DFT-PBEsol predicts that substitutional Zn on the Ta site in ferroelectric lithium tantalate (R3c) (1/8 substitution) has a total spin magnetic moment of the cell of 3 μB and a highest spin moment of any atom of 0.529 μB.
rVV10 predicts that As substituting for Te (site 1 of 4) in TaMoSe2Te2 (P3m1) (1 in 12) (remark: doubtful) has a total spin magnetic moment of the cell of 0.846 μB and a highest spin moment of any atom of 0.158 μB.
r2SCAN+rVV10 predicts that substitutional Zn on the Mn site in CaMnF5 (calcium manganese fluoride) (C2/c) (1/4 substitution) (remark: not the ground state) has a total spin magnetic moment of the cell of 11 μB and a highest spin moment of any atom of 3.157 μB.
DFT-HSE06 gives substitutional La on the Y site in VYOSe2 (C2/m) (1/6 substitution) a total spin magnetic moment of the cell of 12 μB and a highest spin moment of any atom of 1.933 μB.
DFT-HSE06 predicts that a neutral vacancy on the Cd sublattice (site 1 of 3) in Cd3MgS3Se (Pm) (32-atom supercell) (remark: doubtful) has a total spin magnetic moment of the cell of 2 μB.
DFT (LDA) gives a neutral Al vacancy (site 3 of 3) in InAl5P6 (C222) (24-atom cell) (remark: doubtful: the moment doesn't fit the electron count, so bands are partly filled on this k-mesh) a total spin magnetic moment of the cell of 0.785 μB and a highest spin moment of any atom of 0.225 μB.
DFT-PBEsol predicts that Ge substituting for P in AgZrPO5 (C2/c) (1 in 4) has a total spin magnetic moment of the cell of 1 μB and a highest spin moment of any atom of 0.186 μB.
DFT-PBEsol gives a neutral vacancy on the Ba sublattice (site 2 of 2) in Ba2BiNbO6 (barium bismuth niobium oxide) (R3) (30-atom supercell) (remark: doubtful) a total spin magnetic moment of the cell of 0.422 μB and a highest spin moment of any atom of 0.064 μB.